Simulation summary

the aqueous cleavage of the Si-Ge bond of SiH2(GeH3)-GeH3 (a cluster model of SiGe) by HF, 6 further explicit waters, etchant at 1 mol/L, an alternative to the lowest path found, associative path
functional: LC-ωPBE-D3(BJ)/SMD//B3LYP-D4
remark: this method missed its lab check; ωB97M-V's barriers for Ge and SiGe are far above those from measured etch rates
Gibbs energy barrier at 25 °C (largest rise from the reactants or any minimum reached first): 104.8 kJ/mol

Al(C2H5)3 adsorbed on Al/Ru-terminated RuAl(110)
functional: rev-vdW-DF2
zero-point energy change on adsorption: -0.05 eV
net Bader charge on the adsorbate: 0.18 e
work function change on adsorption (one adsorbate per 1.01 nm²): -0.73 eV
highest harmonic wavenumber of the adsorbate: 3022 cm-1

BAs (F-43m) with Mg on 3.12% of the B sites (1.1×10²¹ cm⁻³), periodic array of neutral dopants, at the undoped r2SCAN lattice, no spin-orbit coupling
functional: TASK on r²SCAN geometries
remark: not checked against measurements
Fermi level below the valence band edge: 0.358 eV
Fermi level below the conduction band edge: 1.768 eV

reactant complex of the gas-phase protolysis WH2Cp2 + CH3C(O)OH → WH(CH3C(O)O)Cp2 + H2, singlet state
functional: ωB97X-D3(BJ)
H-H distance (bond that the reaction forms): 1.79 Å
H-H Mayer bond order (bond that the reaction forms): 0.00

amorphous 2:1:1 indium-gallium-zinc oxide, Ga atom (bonded to 5 O; 3.56 Å from the defect) at an O vacancy holding one H (charge -1; as H on metal; the missing O was bonded to 1 Ga and 2 Zn; nearest metals Zn at 1.6 Å, Ga at 1.6 Å, Zn at 2.6 Å, Zn at 2.7 Å and Zn at 3.4 Å)
functional: r2SCAN
remark: not checked against measurements; a learned potential made the glass; it may ionize in a larger cell; metals trap two of the electrons, and in HSE06 such forms are almost never as stable as charge +1; without the cell's charged background, about 0.2 eV higher per unit of positive charge; with the core hole its sign may differ
initial-state Ga 1s binding-energy shift (relative to its element's mean in the defect-free film): -0.37 eV
initial-state Ga 1s binding-energy shift (relative to the same atom without the defect): 0.03 eV

Hf(MeCp)2(CH3) adsorbed on Hf/N-terminated HfN(100)
functional: rev-vdW-DF2
shortest bond from adsorbate Hf to surface N: 2.36 Å
shortest bond from adsorbate Hf to surface Hf: 3.37 Å
shortest bond from adsorbate C to surface Hf: 2.44 Å
shortest bond from adsorbate H to surface Hf: 2.23 Å
longest Hf-C bond length within the adsorbate: 2.65 Å
longest C-C bond length within the adsorbate: 1.49 Å

unmodified iridium (111), ordered monolayer of the phosphonic acid C11H25O4P (R-PO(OH)2 → RPO3H* + ½ H2, R = 11-hydroxyundecyl)
functional: BEEF-vdW on rev-vdW-DF2 geometries
remark: this kind of calculation missed its lab check
packing density with the lowest energy per molecule (out of 3.93, 4.49 and 5.24): 3.93 molecules/nm²

an extra Ni atom in amorphous InGaZnO4, charge +3, mean over cells
functional: PBEsol on r²SCAN geometries
remark: not checked against measurements; a learned potential made the glass; charge or spin leaves the guest in some cells; an electronic state is unsure
barrier to migrate 10 Å from its lowest site: 3.07 eV

SiO2(101) (α-cristobalite, 4.9 single silanols/nm²), band of the O-C stretch of CH3 bonded to O (the 3rd highest in wavenumber of 3 such; one mode per cell) at the reacting site before the step O-Hf(OMe)3* + H2O → O-Hf(OH)(OMe)2* + MeOH (earlier: Hf(OMe)4 monomer binds at O-H and loses OMe as MeOH), cell covering 1.6 square nanometres
functional: PBEsol
remark: not checked against measurements; rough, from few k-points
infrared intensity (per cell, summed over both in-plane directions): 240 km/mol

reaction of GeH4 with CH3C(O)OH to form GeH3OC(CH3)(O) and H2 in the gas phase
functional: transition-state theory with Eckart tunneling on ωB97M-V//ωB97X-D3(BJ)
remark: this method missed its lab check on rates
log10 of the reaction probability per collision (100 °C, high-pressure limit): -24.7
log10 of the reaction probability per collision (200 °C, high-pressure limit): -20.4
log10 of the reaction probability per collision (300 °C, high-pressure limit): -17.5
log10 of the reaction probability per collision (400 °C, high-pressure limit): -15.4

4H-SiC(0001), with one H on each top Si atom, etch step (*C)3Si• + SF4(g) → (*C)3SiF + SF3(g) (the dangling bond taking F from SF4), 0.98 nm² cell
functional: r²SCAN+rVV10
remark: on the hexagonally stacked one of this polytype's two terraces
highest occupied level of the slab (before the step, relative to vacuum): -5.37 eV
lowest unoccupied level of the slab (before the step, relative to vacuum): -3.63 eV
change in the cell's outward dipole (at the transition state, from the surface before the step): 0.00 e Å

ZnTe in F-43m, Al on Zn's site next to Al on Zn's site, charge 0, Cs symmetry, local vibrational mode: the 3rd highest of 5
functional: r2SCAN
share of the mode's kinetic energy (on the other of the defect's two Al): 0.87
share of the mode's kinetic energy (on a Te 2.66 Å from the defect's Al, the higher in share of 2 such): 0.05
share of the mode's kinetic energy (on a Te 2.66 Å from the defect's Al, the lower in share of 2 such): 0.05
angle of the motion from a ⟨110⟩ direction (for the other of the defect's two Al): 0 degrees

(001)-oriented SrTiO3/CaTiO3 perovskite superlattice, alternating 3 and 1 cation planes, zero stress
functional: r²SCAN+rVV10
remark: not checked against measurements
energy relative to 0.75 perovskite SrTiO3 + 0.25 perovskite CaTiO3: 36.7 meV per formula unit

GaN(0001) with every top Ga atom capped, three in four by OH and one in four by H2O, reaction O-H* + AlMe3 → O-AlMe2* + CH4 (first ligand exchange), cell cross-section 1.05 nm² parallel to the surface
functional: transition-state theory on HSE06-D3(BJ)//r²SCAN+rVV10
remark: r2SCAN+rVV10 missed its lab check on barriers; other bonds change too; the polar slab has an unscreened field
log10 of the rate constant of crossing the barrier in s⁻¹ (from the adsorbed state, 100 °C): 8.3
log10 of the rate constant of crossing the barrier in s⁻¹ (from the adsorbed state, 200 °C): 9.3
log10 of the rate constant of crossing the barrier in s⁻¹ (from the adsorbed state, 300 °C): 10.0
log10 of the rate constant of crossing the barrier in s⁻¹ (from the adsorbed state, 400 °C): 10.4

amorphous In-Zn mixed oxide with a molar In-to-Zn ratio of 1:5, O atom (of a hydroxyl; neighbours Zn at 2.04 Å (which has 4 O), Zn at 2.13 Å (4 O), Zn at 2.17 Å (5 O); H at 0.975 Å; 0.97 Å from the defect) at interstitial H (charge +1; as a hydroxyl; nearest metals Zn at 2.4 Å, Zn at 2.4 Å, Zn at 2.5 Å, Zn at 2.8 Å and Zn at 2.8 Å)
functional: r²SCAN with a full core hole
remark: such values missed their lab check; a learned potential made the glass
shift of the onset of the O K-edge absorption (relative to the same atom without the defect): 1.85 eV
shift of the centroid of the O K-edge absorption (relative to the same atom without the defect): 0.57 eV

m-HfO2, (F_i–Nb_Hf) defect complex, charge -2, spin 1, about C1 symmetry, nucleus: Hf with 7 O at 2.00 to 2.32 Å, 3.8 Å from the atom with the most spin
functional: r²SCAN on HSE06 geometries
net spin on the atom (in its Voronoi cell): 0.018 electrons